Simulation summary

At the r²SCAN, with a whole hole level, forsterite (Mg2SiO4) (#62) (element: Si, hole: whole) shows a first inflection of the Si K edge with a whole hole of 1845.9 eV, a first peak of the Si K edge with a whole hole of 1846.5 eV, a cross-section at the first peak of the Si K edge with a whole hole of 0.499 Mb and a tallest peak of the Si K edge with a whole hole of 1846.5 eV.